* polar Pca2_1 Hf₀.₅Zr₀.₅O₂(001) slab between the (110) faces of two tungsten electrodes shorted together, 8 cation planes thick, ordered alloy, bcc W strained to fit the film, abrupt single-domain model, polarization counted from cubic fluorite, with 1/6 O added for each outermost cation at its top interface, polarized away from the top interface, planes counted from the interface that the polarization points away from: r²SCAN+rVV10 (remark: not checked against measurements) PDOS of cation plane 7 at the Fermi level 0.0085 per eV per cation, PDOS of cation plane 8 at the Fermi level 0.22 per eV per cation
* SrRuO₃/t-PbTiO₃ (P4mm)/SrRuO₃ (001) junction with SrO-terminated electrodes at zero bias (short circuit), 13 cation planes thick, ending in TiO2, cubic perovskite SrRuO3 strained to fit the film, abrupt single-domain model, polarity named as it started, planes counted from the interface that the polarization points away from: r²SCAN+rVV10 (remark: not checked against measurements; the film lost most of its polarization as it relaxed) PDOS of cation plane 7 at the Fermi level 1.3e-06 per eV per cation, PDOS of cation plane 8 at the Fermi level 8.1e-07 per eV per cation, PDOS of cation plane 9 at the Fermi level 2.6e-05 per eV per cation, PDOS of cation plane 10 at the Fermi level 3.9e-05 per eV per cation, PDOS of cation plane 11 at the Fermi level 0.00031 per eV per cation, PDOS of cation plane 12 at the Fermi level 0.0017 per eV per cation
* short-circuited Al(001)/KNbO₃(001)/Al(001) capacitor with a tetragonal P4mm film, 16 cation planes thick, ending in NbO2 below and KO above, fcc Al strained to fit the film, abrupt single-domain model, polarized toward the top interface, planes counted from the interface that the polarization points away from: r²SCAN+rVV10 (remark: not checked against measurements; an electrode reconstructed) PDOS of cation plane 7 at the Fermi level 0.29 per eV per cation, PDOS of cation plane 8 at the Fermi level 0.0049 per eV per cation, PDOS of cation plane 9 at the Fermi level 0.44 per eV per cation, PDOS of cation plane 10 at the Fermi level 0.0079 per eV per cation, PDOS of cation plane 11 at the Fermi level 0.73 per eV per cation, PDOS of cation plane 12 at the Fermi level 0.012 per eV per cation
* short-circuited Pt(001)/BaTiO₃(001)/Pt(001) capacitor with a tetragonal P4mm film, 17 cation planes thick, ending in TiO2, fcc Pt strained to fit the film, abrupt single-domain model, planes counted from the interface that the polarization points away from: r²SCAN+rVV10 (remark: not checked against measurements) PDOS of cation plane 7 at the Fermi level 0.0024 per eV per cation, PDOS of cation plane 8 at the Fermi level 9.3e-05 per eV per cation, PDOS of cation plane 9 at the Fermi level 0.012 per eV per cation, PDOS of cation plane 10 at the Fermi level 0.00038 per eV per cation, PDOS of cation plane 11 at the Fermi level 0.049 per eV per cation, PDOS of cation plane 12 at the Fermi level 0.0012 per eV per cation
* polar Pca2_1 Hf₀.₅Zr₀.₅O₂(001) slab between the (110) faces of two molybdenum electrodes shorted together, 8 cation planes thick, ordered alloy, bcc Mo strained to fit the film, abrupt single-domain model, polarization counted from cubic fluorite, polarized from bottom to top, with one O vacancy between cation planes 1 and 2 from the bottom, on a site that is threefold in the bulk, one per 79 Å², neutral cell, planes counted from the interface that the polarization points away from: r²SCAN+rVV10 (remark: not checked against measurements) PDOS of cation plane 7 at the Fermi level 0.0081 per eV per cation, PDOS of cation plane 8 at the Fermi level 0.15 per eV per cation
* short-circuited Mo(110)/wurtzite AlN(0001)/Mo(110) capacitor, 8 cation planes thick, bcc Mo strained to fit the film, abrupt single-domain model, planes counted from the interface that the polarization points away from: r²SCAN+rVV10 (remark: not checked against measurements) PDOS of cation plane 7 at the Fermi level 0.0041 per eV per cation, PDOS of cation plane 8 at the Fermi level 0.024 per eV per cation
* zero-bias junction of FE Hf₀.₅Zr₀.₅O₂(001) (Pca2_1) with Ta-terminated TaC(111) on both sides, 8 cation planes thick, ordered alloy, rock-salt TaC strained to fit the film, abrupt single-domain model, polarization counted from cubic fluorite, planes counted from the interface that the polarization points away from: r²SCAN+rVV10 (remark: not checked against measurements) PDOS of cation plane 7 at the Fermi level 0.0085 per eV per cation, PDOS of cation plane 8 at the Fermi level 0.19 per eV per cation
* polar Pca2_1 ZrO₂(001) slab between the (110) faces of two tungsten electrodes shorted together, 8 cation planes thick, bcc W strained to fit the film, abrupt single-domain model, polarization counted from cubic fluorite, planes counted from the interface that the polarization points away from: r²SCAN+rVV10 (remark: not checked against measurements) PDOS of cation plane 7 at the Fermi level 0.0079 per eV per cation, PDOS of cation plane 8 at the Fermi level 0.19 per eV per cation
* short-circuited Ir(001)/BaTiO₃(001)/Ir(001) capacitor with a tetragonal P4mm film, 16 cation planes thick, ending in TiO2 below and BaO above, fcc Ir strained to fit the film, abrupt single-domain model, polarized toward the top interface, planes counted from the interface that the polarization points away from: r²SCAN+rVV10 (remark: not checked against measurements) PDOS of cation plane 7 at the Fermi level 6.6e-06 per eV per cation, PDOS of cation plane 8 at the Fermi level 8.2e-08 per eV per cation, PDOS of cation plane 9 at the Fermi level 1.7e-06 per eV per cation, PDOS of cation plane 10 at the Fermi level 4.5e-08 per eV per cation, PDOS of cation plane 11 at the Fermi level 2.3e-05 per eV per cation, PDOS of cation plane 12 at the Fermi level 1.6e-06 per eV per cation
* shorted capacitor of wurtzite Al0.67Sc0.33N (0001) on Ti-ended TiN(111) and under Al(111), 8 cation planes thick, ordered alloy with zigzag chains of the rarer cation, rock-salt TiN and fcc Al strained to fit the film, abrupt single-domain model, polarized toward the top interface, planes counted from the interface that the polarization points away from: r²SCAN+rVV10 (remark: not checked against measurements; the bottom electrode is strained by up to 5.6%) PDOS of cation plane 7 at the Fermi level 0.0091 per eV per cation, PDOS of cation plane 8 at the Fermi level 0.058 per eV per cation
* short-circuited Ta(111)/wurtzite AlN(0001)/Ta(111) capacitor, 8 cation planes thick, bcc Ta strained to fit the film, abrupt single-domain model, planes counted from the interface that the polarization points away from: r²SCAN+rVV10 (remark: not checked against measurements; an electrode reconstructed) PDOS of cation plane 7 at the Fermi level 0.0036 per eV per cation, PDOS of cation plane 8 at the Fermi level 0.021 per eV per cation
* a shorted capacitor of tetragonal (P4mm) BaTiO3 (001) between Ir-ended IrAl(001) electrodes, 17 cation planes thick, ending in TiO2, CsCl-type IrAl strained to fit the film, abrupt single-domain model, planes counted from the interface that the polarization points away from: r²SCAN+rVV10 (remark: not checked against measurements; the electrode is strained by up to 6.2%) PDOS of cation plane 7 at the Fermi level 0.0026 per eV per cation, PDOS of cation plane 8 at the Fermi level 9.8e-05 per eV per cation, PDOS of cation plane 9 at the Fermi level 0.012 per eV per cation, PDOS of cation plane 10 at the Fermi level 0.00037 per eV per cation, PDOS of cation plane 11 at the Fermi level 0.045 per eV per cation, PDOS of cation plane 12 at the Fermi level 0.0011 per eV per cation
* a shorted capacitor of polar (Pca21) Hf0.5Zr0.5O2 (001) between Si-ended MoSi2(001) electrodes, 8 cation planes thick, ordered alloy, tetragonal MoSi2 strained to fit the film, abrupt single-domain model, polarization counted from cubic fluorite, polarized from bottom to top, with one O vacancy in the outermost layer at the bottom interface, one per 53 Å², neutral cell, planes counted from the interface that the polarization points away from: r²SCAN+rVV10 (remark: not checked against measurements) PDOS of cation plane 7 at the Fermi level 0.0086 per eV per cation, PDOS of cation plane 8 at the Fermi level 0.11 per eV per cation
* short-circuited Ir(001)/PbTiO₃(001)/Ir(001) capacitor with a tetragonal P4mm film, 17 cation planes thick, ending in TiO2, fcc Ir strained to fit the film, abrupt single-domain model, planes counted from the interface that the polarization points away from: r²SCAN+rVV10 (remark: not checked against measurements) PDOS of cation plane 7 at the Fermi level 0.00048 per eV per cation, PDOS of cation plane 8 at the Fermi level 0.00021 per eV per cation, PDOS of cation plane 9 at the Fermi level 0.015 per eV per cation, PDOS of cation plane 10 at the Fermi level 0.0011 per eV per cation, PDOS of cation plane 11 at the Fermi level 0.12 per eV per cation, PDOS of cation plane 12 at the Fermi level 0.0033 per eV per cation
* zero-bias junction of FE Hf₀.₅Zr₀.₅O₂(001) (Pca2_1) with Ti-terminated TiN(111) on both sides, 8 cation planes thick, ordered alloy, rock-salt TiN strained to fit the film, abrupt single-domain model, polarization counted from cubic fluorite, with Ti in place of all the outermost cations at its top interface, polarized toward the top interface, planes counted from the interface that the polarization points away from: r²SCAN+rVV10 (remark: not checked against measurements; the film became distorted at an interface) PDOS of cation plane 7 at the Fermi level 0.14 per eV per cation, PDOS of cation plane 8 at the Fermi level 0.96 per eV per cation
* FE Hf₀.₅Zr₀.₅O₂(001) (Pca2_1) between Si-terminated CoSi₂(001) plates with no voltage across them, 8 cation planes thick, ordered alloy, fluorite-type CoSi2 strained to fit the film, abrupt single-domain model, polarization counted from cubic fluorite, with 1 O removed for each outermost cation at its top interface, polarized toward the top interface, planes counted from the interface that the polarization points away from: r²SCAN+rVV10 (remark: not checked against measurements; the electrode is strained by up to 5.1%) PDOS of cation plane 7 at the Fermi level 0.12 per eV per cation, PDOS of cation plane 8 at the Fermi level 0.38 per eV per cation
* ferroelectric orthorhombic (Pca2_1) Hf₀.₅Zr₀.₅O₂(001) sandwiched between RuAl(110) electrodes under short-circuit conditions, 8 cation planes thick, ordered alloy, CsCl-type RuAl strained to fit the film, abrupt single-domain model, polarization counted from cubic fluorite, planes counted from the interface that the polarization points away from: r²SCAN+rVV10 (remark: not checked against measurements) PDOS of cation plane 7 at the Fermi level 0.0046 per eV per cation, PDOS of cation plane 8 at the Fermi level 0.092 per eV per cation
* polar Pca2_1 ZrO₂(001) slab between the (0001) faces of two titanium electrodes shorted together, 8 cation planes thick, hcp Ti strained to fit the film, abrupt single-domain model, polarization counted from cubic fluorite, planes counted from the interface that the polarization points away from: r²SCAN+rVV10 (remark: not checked against measurements; the film became distorted at an interface) PDOS of cation plane 7 at the Fermi level 0.047 per eV per cation, PDOS of cation plane 8 at the Fermi level 0.21 per eV per cation
* short-circuited Fe(001)/BaTiO₃(001)/Fe(001) capacitor with a tetragonal P4mm film, 17 cation planes thick, ending in TiO2, bcc Fe strained to fit the film, abrupt single-domain model, planes counted from the interface that the polarization points away from: r²SCAN+rVV10 (remark: not checked against measurements) PDOS of cation plane 7 at the Fermi level 0.017 per eV per cation, PDOS of cation plane 8 at the Fermi level 0.00033 per eV per cation, PDOS of cation plane 9 at the Fermi level 0.031 per eV per cation, PDOS of cation plane 10 at the Fermi level 0.00059 per eV per cation, PDOS of cation plane 11 at the Fermi level 0.060 per eV per cation, PDOS of cation plane 12 at the Fermi level 0.0010 per eV per cation
* zero-bias junction of FE Hf₀.₅Zr₀.₅O₂(001) (Pca2_1) with O-terminated RuO₂(100) on both sides, 8 cation planes thick, ordered alloy, rutile RuO2 strained to fit the film, abrupt single-domain model, polarization counted from cubic fluorite, polarized from bottom to top, with one O moved from the film's outermost layer into the electrode at the bottom interface, one per 79 Å², neutral cell, planes counted from the interface that the polarization points away from: r²SCAN+rVV10 (remark: not checked against measurements; the film became distorted at an interface) PDOS of cation plane 7 at the Fermi level 0.0024 per eV per cation, PDOS of cation plane 8 at the Fermi level 0.048 per eV per cation
* a shorted capacitor of wurtzite AlN (0001) between W(110) electrodes, 12 cation planes thick, bcc W strained to fit the film, abrupt single-domain model, planes counted from the interface that the polarization points away from: r²SCAN+rVV10 (remark: not checked against measurements) PDOS of cation plane 7 at the Fermi level 6.8e-07 per eV per cation, PDOS of cation plane 8 at the Fermi level 4.8e-06 per eV per cation, PDOS of cation plane 9 at the Fermi level 4.2e-05 per eV per cation, PDOS of cation plane 10 at the Fermi level 0.00054 per eV per cation, PDOS of cation plane 11 at the Fermi level 0.0038 per eV per cation, PDOS of cation plane 12 at the Fermi level 0.021 per eV per cation
* short-circuited TiN(111)/wz-Al₀.₆₇Sc₀.₃₃N(0001)/TiN(111) heterostructure with each electrode terminated by its Ti plane, 8-cation-layer monodomain film, minority cations ordered in zigzag chains, sharp interfaces, NaCl-type TiN electrodes strained to the film lattice, layer index increasing in the direction of the polarization: r²SCAN+rVV10 (remark: not checked against measurements; the electrode is strained by up to 5.6%) PDOS of cation plane 7 at the Fermi level 0.0066 per eV per cation, PDOS of cation plane 8 at the Fermi level 0.021 per eV per cation